LAK on r2SCAN geometries run on amorphous InGaZnO4 of low density (5.53 g/cm³), O atom (bonded to 3 Ga at 1.85 to 1.92 Å), defect-free, quenched sample 8 (remark: such values missed their lab check; a learned potential made the glass) finished: oxygen-17 quadrupolar coupling C_Q = 4.94 MHz
HSE06 on r2SCAN geometries run on amorphous oxide of In and Zn in the atomic ratio 1:3, O atom (bonded to 1 In and 3 Zn at 1.90 to 2.13 Å), quenched structure 2, no defects (remark: such values missed their lab check; a learned potential made the glass) finished: oxygen-17 quadrupolar coupling C_Q = 1.76 MHz
LAK on r2SCAN geometries run on amorphous In-Ga-Zn-O (In:Ga:Zn = 1:1:4), O atom (bonded to 2 Ga and 1 Zn; 3.05 Å from the defect) at interstitial H (charge +1; as a hydroxyl; nearest metals Zn at 2.3 Å, Ga at 2.4 Å, Ga at 2.7 Å, Zn at 2.8 Å and Zn at 3.2 Å) (remark: such values missed their lab check; a learned potential made the glass; includes a lasting rearrangement of the glass) finished: oxygen-17 quadrupolar coupling C_Q = 5.27 MHz
r2SCAN with semicore states run on amorphous oxide of In and Ga in the atomic ratio 1:2, O atom (bonded to 4 Ga at 1.88 to 2.07 Å), quenched structure 2, no defects (remark: such values missed their lab check; a learned potential made the glass) finished: oxygen-17 quadrupolar coupling C_Q = 1.91 MHz
r²SCAN run on amorphous In-Ga-Zn-O (In:Ga:Zn = 2:1:2), O atom (bonded to 3 In and 1 Ga at 1.82 to 2.31 Å), quenched structure 3, no defects (remark: such values missed their lab check; a learned potential made the glass) finished: oxygen-17 quadrupolar coupling C_Q = -2.33 MHz, quadrupolar asymmetry parameter ηQ = 0.83
LAK on r2SCAN geometries run on amorphous In-Ga-Zn oxide (In:Ga:Zn = 1:1:2), O atom (neighbours Zn at 1.83 Å (which has 3 O), Zn at 1.92 Å (4 O), In at 2.10 Å (4 O); 3.96 Å from the defect) at an O vacancy holding one H (charge -1; as H on metal; the missing O was bonded to 3 In and 1 Zn; nearest metals Zn at 1.9 Å, In at 2.2 Å, In at 2.6 Å, In at 3.1 Å and Zn at 3.7 Å) (remark: such values missed their lab check; a learned potential made the glass; metals trap two of the electrons, and in HSE06 such forms are almost never as stable as charge +1; includes a lasting rearrangement of the glass) finished: oxygen-17 quadrupolar coupling C_Q = 3.77 MHz, quadrupolar asymmetry parameter ηQ = 0.28
r²SCAN run on amorphous In-Ga-Zn-O (In:Ga:Zn = 4:2:3), O atom (bonded to 3 In and 1 Zn; 3.49 Å from the defect) at interstitial H (charge +1; as a hydroxyl; nearest metals Zn at 2.4 Å, In at 2.4 Å, In at 2.7 Å, In at 2.8 Å and In at 3.0 Å) (remark: such values missed their lab check; a learned potential made the glass) finished: oxygen-17 quadrupolar coupling C_Q = 3.21 MHz, quadrupolar asymmetry parameter ηQ = 0.20
HSE06 on r2SCAN geometries run on amorphous In-Ga-Zn oxide (In:Ga:Zn = 2:2:1), O atom (bonded to 2 In and 1 Ga at 1.83 to 2.14 Å), defect-free, quenched sample 5 (remark: such values missed their lab check; a learned potential made the glass; the sign means little, as η is near 1) finished: oxygen-17 quadrupolar coupling C_Q = 5.54 MHz
LAK on r2SCAN geometries run on amorphous In-Ga-Zn-O (In:Ga:Zn = 5:1:6), O atom (bonded to 2 In and 2 Zn; to 1 In and 2 Zn without the defect; 2.80 Å from the defect) at interstitial H (charge -1; as H on metal; nearest metals In at 1.8 Å, Zn at 2.2 Å, Zn at 2.5 Å, Zn at 3.2 Å and In at 3.3 Å) (remark: such values missed their lab check; a learned potential made the glass; usually not the lowest form at this charge) finished: oxygen-17 quadrupolar coupling C_Q = 2.71 MHz
HSE06 on r2SCAN geometries run on amorphous In-Ga-Zn-O (In:Ga:Zn = 2:3:1), O atom (bonded to 1 In and 2 Ga; 2.67 Å from the defect) at an O vacancy holding one H (charge -1; as H on metal; the missing O was bonded to 2 In and 1 Ga; nearest metals Ga at 1.8 Å, In at 2.2 Å, In at 2.2 Å, Ga at 3.4 Å and In at 3.5 Å) (remark: such values missed their lab check; a learned potential made the glass; it may ionize in a larger cell; metals trap two of the electrons, and in HSE06 such forms are almost never as stable as charge +1; includes a lasting rearrangement of the glass) finished: oxygen-17 quadrupolar coupling C_Q = 3.26 MHz
r²SCAN run on amorphous In-Ga-Zn-O (In:Ga:Zn = 3:1:1), O atom (bonded to 4 In at 2.14 to 2.28 Å), quenched structure 2, no defects (remark: such values missed their lab check; a learned potential made the glass) finished: oxygen-17 quadrupolar coupling C_Q = 2.22 MHz, quadrupolar asymmetry parameter ηQ = 0.34
LAK on r2SCAN geometries run on amorphous oxide of In and Zn in the atomic ratio 1:1, O atom (bonded to 3 In and 1 Zn; 2.43 Å from the defect) at an O vacancy holding one H (charge +1; as H on metal; the missing O was bonded to 3 In and 1 Zn; nearest metals In at 2.0 Å, In at 2.3 Å, In at 2.5 Å, Zn at 2.6 Å and Zn at 2.6 Å) (remark: such values missed their lab check; a learned potential made the glass) finished: oxygen-17 quadrupolar coupling C_Q = -2.48 MHz
r²SCAN run on amorphous oxide of Ga and Zn in the atomic ratio 1:5, O atom (bonded to 3 Zn; 1.80 Å from the defect) at interstitial H (charge -1; as a hydroxyl; nearest metals Zn at 2.4 Å, Zn at 2.4 Å, Zn at 2.6 Å, Zn at 2.6 Å and Zn at 3.3 Å) (remark: such values missed their lab check; a learned potential made the glass; it may ionize in a larger cell; metals trap two of the electrons, and in HSE06 such forms are almost never as stable as charge +1; includes a lasting rearrangement of the glass) finished: oxygen-17 quadrupolar coupling C_Q = 4.39 MHz, quadrupolar asymmetry parameter ηQ = 0.18
r²SCAN run on amorphous oxide of In and Ga in the atomic ratio 1:1, O atom (bonded to 2 In and 1 Ga; 3.07 Å from the defect) at interstitial H (charge -1; as H on metal; nearest metals Ga at 1.7 Å, In at 2.0 Å, In at 2.7 Å, Ga at 3.0 Å and In at 3.6 Å) (remark: such values missed their lab check; a learned potential made the glass; usually not the lowest form at this charge) finished: oxygen-17 quadrupolar coupling C_Q = 4.14 MHz, quadrupolar asymmetry parameter ηQ = 0.74
LAK on r2SCAN geometries run on amorphous In-Ga-Zn-O (In:Ga:Zn = 2:1:1), O atom (bonded to 2 In and 1 Ga; 2.58 Å from the defect) at interstitial H (charge -1; as H on metal; nearest metals Ga at 1.8 Å, In at 2.1 Å, Zn at 2.6 Å, Zn at 2.7 Å and In at 3.0 Å) (remark: such values missed their lab check; a learned potential made the glass; usually not the lowest form at this charge) finished: oxygen-17 quadrupolar coupling C_Q = 3.85 MHz
r²SCAN run on amorphous In-Ga-Zn-O (In:Ga:Zn = 3:1:2), O atom (bonded to 4 In at 2.13 to 2.39 Å), quenched structure 1, no defects (remark: such values missed their lab check; a learned potential made the glass) finished: oxygen-17 quadrupolar coupling C_Q = -2.12 MHz, quadrupolar asymmetry parameter ηQ = 0.38